Simulation summary

- yttrium iron palladium silicide (YFePdSi$_2$) [I$\bar{4}$m2, no. 119], (100)-oriented surface, 11.8 Å thick film: r2SCAN (remark: doubtful) work function φ 4.16 eV